Simulation summary

r2SCAN ΔSCF run on amorphous form of InGaZnO4, Zn atom (neighbours O at 1.98, 1.98, 2.02 and 2.05 Å; nearest metal Ga at 2.98 Å; 2.67 Å from the defect) at an O vacancy (charge +2; the missing O was bonded to 1 In, 1 Ga and 1 Zn; nearest metals Ga at 2.3 Å, In at 2.5 Å, Zn at 2.7 Å, Ga at 2.7 Å and Ga at 3.2 Å) (remark: not checked against measurements; a learned potential made the glass; without the cell's charged background, about 0.2 eV higher per unit of positive charge) finished: zinc 2p core-level binding energy minus its mean value in the film without defects = 0.60 eV